First-principles data

BeGeN2 in Pmc21 by DFT (r2SCAN) -> rigidity modulus 159 GPa, modulus of elasticity in tension 381 GPa
KY2SbTe2 in P-3m1 by r2SCAN+rVV10 -> rigidity modulus 26 GPa, modulus of elasticity in tension 63 GPa
Cs3CuU4V4O24 in P1 by DFT (r2SCAN) -> rigidity modulus 20 GPa, modulus of elasticity in tension 52 GPa
Ti4N5H in I4 by DFT (r2SCAN) -> rigidity modulus 177 GPa, modulus of elasticity in tension 428 GPa
MnRhSb in F-43m by DFT (r2SCAN) -> rigidity modulus 36 GPa, modulus of elasticity in tension 100 GPa
CaAl4O7 in Cmcm by DFT (r2SCAN) -> rigidity modulus 126 GPa, modulus of elasticity in tension 312 GPa
Ta5B6 in Cmmm by DFT (r2SCAN) -> rigidity modulus 228 GPa, modulus of elasticity in tension 549 GPa
ScTiN2 in I41/amd by DFT (r2SCAN) -> rigidity modulus 191 GPa, modulus of elasticity in tension 457 GPa
AgVMoS4 in Cmcm by r2SCAN+rVV10 -> rigidity modulus 31 GPa, modulus of elasticity in tension 82 GPa
Hf3Co2Si3 in Cmcm by DFT (r2SCAN) -> rigidity modulus 112 GPa, modulus of elasticity in tension 279 GPa
Fe5Co4 in I4/mmm by DFT (r2SCAN) -> rigidity modulus 110 GPa, modulus of elasticity in tension 279 GPa
TbCoGe2 in Cmcm by DFT (r2SCAN) -> rigidity modulus 47 GPa, modulus of elasticity in tension 125 GPa